[r²SCAN+rVV10] Ge(111) with one H bonded to every outermost Ge atom, etch step (*Ge)GeI3 + I(g) → *Ge• + GeI4(g) (I• breaking the last Ge-Ge back bond; once the site has reacted with 2 HI), 1.25 nm^2 surface supercell (remark: its electronic state is in doubt; without the halogen atom's spin-orbit coupling): ΔZPE of reaction (separated reactants → separated products) = 0.00 eV
[r²SCAN+rVV10] bare amorphous Al2O3, ligand transfer O* + SF4 → O-SF3* + F*, which hands F to a top Al atom (originally bonded to 3 O), 1.11 nm² cell (remark: one patch of a glass that a learned potential made): zero-point vibrational energy correction to the reaction energy, separated reactants to product = 0.03 eV